Simulation summary

1. InGaZnO4 with an amorphous structure, In atom (bonded to 6 O; 2.52 Å from the defect) at an O vacancy holding two H (charge +2; as one H on metal and a hydroxyl; the missing O was bonded to 3 In and 1 Zn; nearest metals Zn at 1.7 Å, In at 2.2 Å, In at 2.3 Å, In at 2.5 Å and Zn at 3.0 Å): HSE06 on r2SCAN geometries (remark: such values missed their lab check, which had only other elements; a learned potential made the glass) indium-115 quadrupolar coupling C_Q -229 MHz
2. a-SiO2 (4.1 OH/nm²), methoxo(methyl)bis(methylcyclopentadienyl)hafnium adsorbed on a full inhibitor layer of bis(dimethylamino)dimethylsilane (bound by SiMe2(NMe2)2 + H* → SiC4H12N* + C2H7N; 2.1 per nm²), 1.45 nm² slab cell, gas phase at 10 Pa: transition-state theory on HSE06-D3(BJ)//r2SCAN+rVV10 (remark: not checked against measurements; one patch of a glass that a learned potential made; the slab has a lower form; with estimated vibrations) log10(θ) at adsorption-desorption equilibrium for the intact molecule, 250 °C, reactions ignored -6.0